Computed values

crystal & symmetry & case & functional & remark & result \\
\hline
Mn & P6$_3$/mmc, No. 194 & (10$\bar{1}$0) face, 8.5 Å thick film & GGA-PBEsol & doubtful & ⟨d$_{NN}$⟩ 2.392 Å; film thickness measured between the outermost atomic centers 7.665 Å; smallest interatomic separation 2.383 Å \\
A15 V3Pd & Pm-3n & - & SevenNet-l3i5 (machine-learned potential) & - & v$_L$ (polycrystal) 5.642 km s⁻¹; aggregate shear-wave velocity V$_S$ 2.361 km s⁻¹; Debye temperature from elastic constants 330.3 K \\
Ga7PAs2Sb4 & Imm2 & neutral Ga vacancy (site 6 of 7), 28-atom cell, from the pure elements & r2SCAN+rVV10 & doubtful & energy of formation 3.49 eV \\
Sc$_2$TeS & P6$_3$/mmc, No. 194 & (11$\bar{2}$0) face, 3.8 Å thick film & r²SCAN & - & electronic DOS in a window of about ±0.4 eV centered on the Fermi energy 0.706 states/eV per atom \\
Sn$_2$Ge$_6$Se$_7$Te & Pm, No. 6 & neutral germanium antisite on the tin site (site 1 of 2), supercell size: 32 atoms, reference: pure elements & rVV10 & - & energy of formation 0.37 eV \\
Ba2TiSnO6 & Fm-3m & neutral Ba vacancy, 30-atom cell, from the pure elements & MACE-MPA-0 (machine-learned potential) & - & energy of formation 8.00 eV \\
LaCr$_2$P$_2$ & I4/mmm, No. 139 & (101) face, 7.1 Å thick film & r2SCAN+SOC & doubtful & work function Φ 4.21 eV \\
MgWRh$_6$ & P4/mmm, No. 123 & calcium incorporated on the magnesium sublattice, 1/4 substitution & LDA & doubtful: it includes the strain energy of another functional's geometry & substitution energy 0.69 eV \\
MnCu$_3$Al$_4$ & P4/mmm, No. 123 & (110) face, 10.3 Å thick film & GGA-PBEsol & doubtful & electronic DOS in a window of about ±0.2 eV centered on the Fermi energy 0.349 states/eV per atom \\
RhSn & P$\bar{3}$m1, No. 164 & copper incorporated on the rhodium sublattice, 1/18 substitution & MACE-MPA-0 (machine-learned potential) & - & substitution energy 0.97 eV \\
TiNiAl$_5$ & P4/mmm, No. 123 & platinum incorporated on the nickel sublattice, 1/4 substitution & HISS & - & electronic DOS in a window of about ±0.4 eV centered on the Fermi energy 0.325 states/eV per atom \\
MoPtNi$_2$ & I4/mmm, No. 139 & - & PET-OMat-S (machine-learned potential) & - & C$_{44}$ 136.5 GPa; VRH Poisson's ratio 0.333; v$_L$ (polycrystal) 5.245 km s⁻¹; aggregate shear-wave velocity V$_S$ 2.625 km s⁻¹; Debye temperature from elastic constants 371.5 K \\
Zr$_2$Sn$_3$S$_5$Se$_5$ & P3m1, No. 156 & bromine incorporated on the sulfur sublattice (site 3 of 5), 1/15 substitution & TM & doubtful: the moment doesn't fit the electron count, so bands are partly filled on this k-mesh & net μ$_{spin}$ per cell 0.618 μB; max. atomic spin moment m$_s$ 0.119 μB \\
LaAu5 & P6/mmm & Ba substituting for La, 1 in 6 & r2SCAN+SOC & doubtful: it includes the strain energy of another functional's geometry & substitution energy 0.22 eV \\
BaCo2Ga9 & P6/mmm & neutral N interstitial, 24-atom cell & HSE & - & electronic DOS in a window of about ±0.4 eV centered on the Fermi energy 0.205 states/eV per atom \\
Rh$_2$Al$_3$ & P$\bar{3}$m1, No. 164 & - & SOGGA11 & - & volume 15.5 A^3/atom \\